Computed values

amorphous indium gallium zinc oxide with an atomic ratio of In:Ga:Zn = 4:1:1, H atom (of a hydroxyl; nearest O at 0.973 and 2.21 Å; its O has Zn at 2.10 Å (which has 4 O), In at 2.25 Å (5 O), In at 2.28 Å (6 O)) at interstitial H (charge -1; as a hydroxyl; nearest metals Zn at 2.3 Å, In at 2.6 Å, In at 2.6 Å, Zn at 2.9 Å and In at 3.0 Å); HSE06 on r²SCAN geometries (remark: such values missed their lab check, which had only other elements; a learned potential made the glass; it may ionize in a larger cell; metals trap two of the electrons, and in HSE06 such forms are almost never as stable as charge +1); nuclear quadrupole coupling constant C_Q of ²H: 0.287 MHz; EFG tensor asymmetry: 0.02
solid Fe(C9H12Br)2 (C9H12Br has SMILES CC(C)(C)[c-]1ccc(Br)c1), crystal of discrete molecules packed in P21/c, 4 f.u. in the primitive cell; rev-vdW-DF2; density ρ: 1.714 g/cc; unit cell dimension along the unique axis: 8.841 angstrom
reaction Ru(cymene)(tmm)* → Ru(cyclo[C(CH(CH3)2)CHCHC(CH2)CHCH])(tmm)* + H* on Ru(0001) precovered with 1.9 tmm per nm², 1.59 nm² cell, cymene: p-cymene, tmm: trimethylenemethane; r²SCAN+rVV10//rev-vdW-DF2 (remark: the same calculation in rev-vdW-DF2 missed its lab check on clean surfaces' barriers; the barrier may be too high, as the path starts above the reactants' lowest state; it binds differently on the clean surface); transition-state destabilization relative to the clean surface, both energies referenced to the gas (positive = less stable): 1.19 eV
zero-bias junction of FE ZrO₂(001) (Pca2_1) with Ti-terminated TiN(111) on both sides, 8 cation planes thick, rock-salt TiN strained to fit the film, abrupt single-domain model, polarization counted from cubic fluorite, with 1/2 H added for each outermost cation at its top interface, polarized away from the top interface; r²SCAN+rVV10 (remark: not checked against measurements); out-of-plane strain ε33 at the film's midplane (reference: bulk at the same in-plane lattice): 0.1 %; average out-of-plane polar off-centering of cations relative to anions in the bulk: 0.29 angstrom
baddeleyite (zirconium oxide), complex of a lanthanum-for-zirconium substitution and an yttrium-for-zirconium substitution, ground-state structure at each charge state q; HSE06 (remark: the pair may not be bound; its two charges lie on unlike sites or axes; it may have changed its form; not checked against measurements); (0/-2) charge transition level above the VBM at -2% biaxial strain in the (001) plane: 1.226 eV
Si(110), with one H on each top Si atom, etch step (*Si)(*SiH)2SiH + H2O2(g) → (*Si)(*SiH)SiH(OH) + *SiH(OH) (H2O2 breaking the Si-Si chain bond), 1.25 nm² cell; r²SCAN+rVV10; ZPE correction to ΔE_rxn (product relative to separated reactants): 0.08 eV
the reaction Rh(cod)(Cp)* + H* → Rh(cod)* + CpH* on Rh(100), cod: 1,5-cyclooctadiene; rev-vdW-DF2 (remark: this method puts whole depositions too far uphill); energy change of the surface reaction, each species adsorbed on its own: -1.80 eV
2H-stacked MoTe₂ (P63/mmc) in which antimony substitutes for 2.08% of the tellurium atoms (impurity density 5.4×10²⁰ cm⁻³), bulk layered host at its undoped r2SCAN+rVV10 lattice constants, regularly spaced neutral dopants, without spin-orbit effects; TASK on r²SCAN+rVV10 geometries (remark: the same calculation in HSE06 missed its lab check; the mass is rough, as the band is strongly mixed; the sampled k-points may miss some valleys); optical (conductivity) effective mass of holes: 1.09 m₀; bare plasma frequency ωp: 0.827 eV
antipolar o-HfO₂ (100) film (Pbca, freestanding, 5 cation layers thick), clean slab, indexed to a 10.0 × 5.2 × 5.0 Å bulk cell; one-shot HSE06 on r²SCAN+rVV10 orbitals and geometries (remark: not checked against measurements; it may have no barrier to the lower form; only metastable); surface energy σ (mean of both faces): 2.01 J/m²; E − E(bulk monoclinic P21/c): 715.7 meV per cation
aqueous hydrolysis of the silicon model compound SiH₂(SiH₃)-SiH₃ at the Si-Si bond, in neat water with 6 additional explicit waters, direct route without adduct formation; ωB97M-V/C-PCM//B3LYP-D4 (remark: this method missed its lab check); Gibbs energy of activation at 25 °C taken as the largest increase from the reactants or any preceding minimum: 137.8 kJ mol⁻¹; log10 of the Eyring rate constant per bond (s⁻¹) in pure water at 25 °C: -11.3
beta-silicon nitride, complex of a carbon-for-silicon substitution and a germanium-for-silicon substitution, charge +1, spin 1/2, about C1 symmetry, nucleus: N with 2 Si at 1.72 to 1.73 Å, with the most spin; r²SCAN on HSE06 geometries; CQ(¹⁴N): 4.81 MHz; ∫(ρ↑ − ρ↓) dV over the atom's Voronoi cell: 0.751 electrons
trimethylsilylated amorphous SiO₂ (2.1 OSi(CH3)3 nm⁻², 2.1 OH nm⁻²), etch step (*O)3Si(OSi(CH3)3) + HCl(g) → (*O)3SiCl + Si(CH3)3(OH)(g) (HCl replacing OSi(CH3)3), four-coordinate Si site, Si-O = 1.59/1.61/1.65/1.65 Å in the initial state, 1.59 Å bond dissociates, 1.45 nm² periodic cell; HSE06-D3(BJ)//r²SCAN+rVV10 with a CCSD(T) cluster correction (remark: r2SCAN+rVV10 missed its lab check on barriers; a higher saddle may lie on the way; one patch of a glass that a learned potential made; one site of one small amorphous model; the saddle covers only a later part of the step; the saddle covers only part of the step); reverse activation energy relative to the adsorbed products: 0.92 eV